First-principles data

formula	space group	case	method	remark	result
rhombohedral Bi2Se3	R-3m	sheet, 2 layers	PBE+D3(BJ)	-	mean nearest-neighbour (NN) spacing 2.900 Å; vertical height h between the lowest and highest atoms 16.55 Å; average spacing between adjacent layers 9.532 Å
Ti2CrSi6	C222	(001) surface, 6.4 Å film	DFT-PBE	doubtful	mean nearest-neighbour (NN) spacing 2.497 Å; extent of the slab's atomic coordinates along the surface normal 4.387 Å; minimum nearest-neighbour distance 2.462 Å
Zr2HfN3	Immm	(010) face, 6.8 Å film	DFT-r2SCAN	-	mean nearest-neighbour (NN) spacing 2.212 Å; extent of the slab's atomic coordinates along the surface normal 4.767 Å; minimum nearest-neighbour distance 2.131 Å
bcc W	-	(111) face, 3.6 Å film	DFT-PBEsol	-	mean nearest-neighbour (NN) spacing 2.490 Å; extent of the slab's atomic coordinates along the surface normal 2.322 Å; minimum nearest-neighbour distance 2.322 Å
GaBP2	P-4m2	(100) surface, 12.3 Å film	DFT-PBE	-	mean nearest-neighbour (NN) spacing 2.114 Å; extent of the slab's atomic coordinates along the surface normal 11.58 Å; minimum nearest-neighbour distance 1.897 Å
SiC	P3m1	(11-20) face, 9.3 Å film	DFT-PBE	-	mean nearest-neighbour (NN) spacing 1.743 Å; extent of the slab's atomic coordinates along the surface normal 7.883 Å; minimum nearest-neighbour distance 1.363 Å
NiSeS	P21/c	(001) face, 11.4 Å film	DFT-PBEsol	-	mean nearest-neighbour (NN) spacing 2.271 Å; extent of the slab's atomic coordinates along the surface normal 10.30 Å; minimum nearest-neighbour distance 2.125 Å
Mo2Nb	-	(10-10)-oriented slab, about 12 Å thick ({211} on the underlying cubic axes), with Ta for the outermost Mo	DFT-PBEsol	-	mean nearest-neighbour (NN) spacing 2.674 Å; vertical height h between the lowest and highest atoms 10.16 Å; nearest-neighbour distance from a substitution site to the rest of the slab 2.609 Å
SiO2	-	(100)-oriented slab, about 10 Å thick, with Se for the outermost O	DFT-PBEsol	-	mean nearest-neighbour (NN) spacing 1.855 Å; vertical height h between the lowest and highest atoms 11.78 Å; nearest-neighbour distance from a substitution site to the rest of the slab 2.363 Å
Al2Co	P-3m1	(10-10) face, 9.5 Å film	DFT-PBE	-	mean nearest-neighbour (NN) spacing 2.525 Å; extent of the slab's atomic coordinates along the surface normal 9.011 Å; minimum nearest-neighbour distance 2.361 Å
Sn2Li7	Cmmm	(110) face, 11.9 Å film	DFT-PBEsol	-	mean nearest-neighbour (NN) spacing 2.671 Å; extent of the slab's atomic coordinates along the surface normal 10.28 Å; minimum nearest-neighbour distance 2.569 Å
ordered Zr0.5Ti0.5O2	Pmma	(100) face, 5.8 Å film	DFT-PBEsol	-	mean nearest-neighbour (NN) spacing 1.917 Å; extent of the slab's atomic coordinates along the surface normal 4.974 Å; minimum nearest-neighbour distance 1.793 Å
TiGeSi	C2/c	(001) face, 8.7 Å film	DFT-PBE	-	mean nearest-neighbour (NN) spacing 2.537 Å; extent of the slab's atomic coordinates along the surface normal 6.971 Å; minimum nearest-neighbour distance 2.445 Å
antifluorite Ir2P	-	(111) face, 12.9 Å film	DFT-PBE	-	mean nearest-neighbour (NN) spacing 2.402 Å; extent of the slab's atomic coordinates along the surface normal 11.09 Å; minimum nearest-neighbour distance 2.387 Å
RuGa3	P42/mnm	(100) surface, 9.6 Å film	DFT (LDA)	-	mean nearest-neighbour (NN) spacing 2.436 Å; extent of the slab's atomic coordinates along the surface normal 8.027 Å; minimum nearest-neighbour distance 2.382 Å
fluorite-type NiSi2	-	(111) face, 6.2 Å film	DFT-PBEsol	-	mean nearest-neighbour (NN) spacing 2.305 Å; extent of the slab's atomic coordinates along the surface normal 4.389 Å; minimum nearest-neighbour distance 2.304 Å
Ti	-	(10-10)-oriented slab, about 11 Å thick, with Ta for the outermost Ti	DFT-PBE	-	mean nearest-neighbour (NN) spacing 2.625 Å; vertical height h between the lowest and highest atoms 8.932 Å; nearest-neighbour distance from a substitution site to the rest of the slab 2.561 Å
Te	-	(10-11)-oriented slab, about 15 Å thick, with S for the outermost Te	DFT-PBEsol	-	mean nearest-neighbour (NN) spacing 2.710 Å; vertical height h between the lowest and highest atoms 14.89 Å; nearest-neighbour distance from a substitution site to the rest of the slab 2.250 Å
ordered TiSi0.5Ge0.5	P-6m2	(010) face, 3.5 Å film	DFT-PBEsol	-	mean nearest-neighbour (NN) spacing 2.481 Å; extent of the slab's atomic coordinates along the surface normal 2.039 Å; minimum nearest-neighbour distance 2.470 Å
MgZnF4	Cmmm	(100) surface, 6.7 Å film	DFT-PBE	-	mean nearest-neighbour (NN) spacing 1.977 Å; extent of the slab's atomic coordinates along the surface normal 6.179 Å; minimum nearest-neighbour distance 1.908 Å
ordered Mg0.75Cd0.25	Pm-3m	(111) face, 12.5 Å film	DFT (LDA)	-	mean nearest-neighbour (NN) spacing 3.055 Å; extent of the slab's atomic coordinates along the surface normal 10.21 Å; minimum nearest-neighbour distance 3.039 Å
SrAgSF	P4/nmm	(100) surface, 6.1 Å film	DFT-r2SCAN	-	mean nearest-neighbour (NN) spacing 2.446 Å; extent of the slab's atomic coordinates along the surface normal 4.309 Å; minimum nearest-neighbour distance 2.348 Å
AgMo	P21/m	(010) face, 8.2 Å film	DFT-PBEsol	-	mean nearest-neighbour (NN) spacing 2.511 Å; extent of the slab's atomic coordinates along the surface normal 6.412 Å; minimum nearest-neighbour distance 2.330 Å
WZnO4	C2/c	atomically thin sheet, 1 layer	rVV10	-	mean nearest-neighbour (NN) spacing 1.869 Å; vertical height h between the lowest and highest atoms 4.499 Å; unit-cell parameter a 4.830 Å; unit-cell parameter b 4.844 Å